* TaNbGe (Fmmm): SevenNet-l3i5 (machine-learned potential) enthalpy of formation -0.37 eV/atom
* NbTi5C6 (P-3m1), -1.5% uniaxial strain along [0001]: AM05 theoretical E_gap 0.00 eV
* Zn₂Mg₂S₃Te (Amm2), -3.6% uniaxial strain along [010]: DFT-PBEsol strain energy per atom 6.319 meV atom⁻¹, uniaxial stress (tension positive) -2.461 GPa
* MnCd₂Te₃ (P6₃mc): PBEsol+SOC (remark: not the ground state) net magnetic moment μ 0.83 μB per atom